Calculations on ZnIrBr6 in P3 with PET-OMAD-S (machine-learned potential) yield a Debye characteristic temperature from elastic data of 129.7 K. With HISS, we obtain for K5AgO2Te in P4/mmm a Debye characteristic temperature from elastic data of 212.1 K. With GGA-PBEsol, we obtain for Cr4PtPdNi2 in Cmmm (under 10 GPa) a Debye characteristic temperature from elastic data of 512.0 K. Calculations on YCdAsO in P4/nmm (cell parameters taken from YZnAsO) with GGA-PBEsol yield a Debye characteristic temperature from elastic data of 359.9 K. Calculations on aluminum telluride (Al2Te3) in I41md with r2SCAN meta-GGA yield a Debye characteristic temperature from elastic data of 180.3 K. Calculations on In2GaAlSb4 in Amm2 with GGA-PBEsol yield a Debye characteristic temperature from elastic data of 217.9 K. With HSEsol, we obtain for dicobalt arsenide (Co2As) in I4/mmm a Debye characteristic temperature from elastic data of 507.6 K. With GGA-PBEsol, we obtain for CaGe2S3 in P-3m1 a Debye characteristic temperature from elastic data of 416.4 K.